Simulation summary

[PBEsol on HSE06 bands + SOC] rhombohedral Al4C3 (space group R-3m), +0.8% uniaxial strain along [0001]: electron mobility (directional average, 300 K) = 281.4 cm² V⁻¹ s⁻¹, μe along the stress axis at 300 K = 170.2 cm² V⁻¹ s⁻¹, μn (⊥ stress, avg., 300 K) = 336.9 cm² V⁻¹ s⁻¹, Tr(μh)/3 at T = 300 K = 23.30 cm² V⁻¹ s⁻¹, μh along the stress axis at 300 K = 10.80 cm² V⁻¹ s⁻¹, mean hole mobility transverse to the applied stress at 300 K = 29.55 cm² V⁻¹ s⁻¹